DFT results

Formula; Space group; System; Method; Remark; Initial-state E_B(defective) − E_B(pristine) for S 2p, averaged over 3 atoms 2.5 Å from the defect center [eV]; Initial-state shift in S 2p core-electron binding energy (ΔCEBE) from its perfect-crystal value, for a single atom 2.6 Å from the defect center [eV]; Initial-state E_B(defective) − E_B(pristine) for Zn 2p, averaged over 3 atoms 3.8 Å from the defect center [eV]; Initial-state E_B(defective) − E_B(pristine) for Zn 2p, averaged over 2 atoms 3.9 Å from the defect center [eV]; Initial-state E_B(defective) − E_B(pristine) for Zn 2p, averaged over 3 atoms 4.0 Å from the defect center [eV]; Initial-state E_B(defective) − E_B(pristine) for S 2p, averaged over 3 atoms 4.3 Å from the defect center [eV]
zinc-blende ZnS; #216; hydrogen–sodium defect pair (H_i–Na_Zn), charge 0; r²SCAN; such values missed their lab check, which had only other elements; -0.73; 0.93; 0.05; -0.15; 0.20; 0.03